DD-RSH-CAM run on C2H10N2O5 (P21212, no. 18) finished: calculated smallest direct gap = 8.255 eV
r2SCAN-L run on Pd2CuPb (Pmmn, no. 59) finished: density of states within about 0.4 eV of the Fermi level = 0.400 states/eV per atom
DFT-r2SCAN run on PtAg3 (Pm-3m, no. 221) finished: density of states within about 0.2 eV of the Fermi level = 0.293 states/eV per atom, mean Fermi velocity = 9.729 10⁵ m/s
DFT (LDA) run on C6H28N6S6Pb2 (P-1) finished: formation energy = -0.44 eV/atom
DFT-PBEsol run on Co5Pd2Ni5 (C2/m, no. 12), -3% biaxial strain parallel to (010) finished: density of states within about 0.4 eV of the Fermi level = 1.154 states/eV per atom, spin polarisation near the Fermi level = -64.29 %, largest spin moment on one atom = 1.723 μB, energy relative to the unstrained cell = 20.82 meV/atom, mean in-plane stress, positive in tension = -10.50 GPa
HSEsol run on AlBN2 (P3m1, no. 156) finished: calculated band gap = 3.31 eV
WC run on PbNiBiF (P4/nmm, no. 129), +1.5% uniaxial deformation along [001] (remark: doubtful: the k-mesh, or the interpolation on it, may be too coarse) finished: density of states within about 0.2 eV of the Fermi level = 0.612 states/eV per atom
DFT-r2SCAN run on NiCu7 (I4/mmm, no. 139) finished: elastic constant C33 = 210.4 GPa, elastic constant C44 = 98.12 GPa, Poisson's ratio (Hill average) = 0.338, longitudinal speed of sound in a polycrystal = 5.236 km/s, transverse speed of sound in a polycrystal = 2.589 km/s, elastic Debye temperature = 385.8 K